{"compound": "Hf2TiIr5B2", "space_group": "P4/mbm", "method": "DFT (PBE)", "formation energy per atom [eV atom⁻¹]": -0.82}
{"compound": "Ca2TiO2S2", "space_group": "I4/mmm", "method": "DFT (r2SCAN)", "formation energy per atom [eV atom⁻¹]": -2.77}
{"compound": "Ti8O11", "space_group": "C2/m", "method": "r2SCAN+U", "formation energy per atom [eV atom⁻¹]": -2.98}
{"compound": "PdTa2S6", "space_group": "C2/m", "method": "DFT (PBE)", "formation energy per atom [eV atom⁻¹]": -0.86}